Computed values

crystal; symmetry; case; functional; calculated Eg (direct) [eV]; expt.
α-quartz BeF2; P3121; -; GW (G0W0 from PBE); 13.13; -
LaAgO2; P6_3/mmc, #194; at p = 10 GPa; LDA; 2.839; -
indium phosphide; R-3m, #166; -; HSE06@PBE; 1.115; InP (F-43m): band gap 1.35 eV (300 K)
Li5PS4Cl2; Amm2, #38; uniaxially strained by -1.5% along [010]; HSE06; 3.991; -
Sc5YN6; C2/m, #12; -; r2SCAN; 0.644; -
Mg2SSe; P-4m2; +3.6% biaxial strain in the (001) plane, other dimensions held; LDA; 2.502; -
Sn3SiO8; Cmmm, #65; -; LDA; 0.987; -
InGa3Se4; Cm; -0.8% biaxial strain in the (100) plane; HSE06@PBE; 1.612; -
boron nitride; -; freestanding sheet; r2SCAN; 5.400; -
PtPdSe3S; P2_1, #4; -; HSE06@PBE; 1.477; -
SnGe3Si2N8; Imm2, #44; biaxial ε∥ = -2%, (001) plane; HSE06@PBE; 3.685; -
Mg3F2Br4; I4/mmm, #139; biaxial ε∥ = -1.2%, (001) plane; RPBE; 3.549; -